| Crystal | Space group | System | Functional | Remark | Mean phonon-defect scattering rate from the mass change alone (2 THz) [ns⁻¹] | Mean phonon-defect scattering rate from the mass change alone (3 THz) [ns⁻¹] | Mean phonon-defect scattering rate from the mass change alone (4 THz) [ns⁻¹] | Mean phonon-defect scattering rate from the mass change alone (6 THz) [ns⁻¹] | Mean phonon-defect scattering rate from the mass change alone (8 THz) [ns⁻¹] | Mean phonon-defect scattering rate from the mass change alone (12 THz) [ns⁻¹] |
|---|---|---|---|---|---|---|---|---|---|---|
| 4H-SiC | P63mc | Mg on Si's site, 4H polytype, quasi-cubic (k) Si site, charge -2, no free-carrier scattering, 1e20 defects/cm³ | r²SCAN + T-matrix and Boltzmann transport | this method missed its lab check on dopants that give free carriers | 0.0013 | 0.0067 | 0.022 | 0.13 | 0.74 | 4.2 |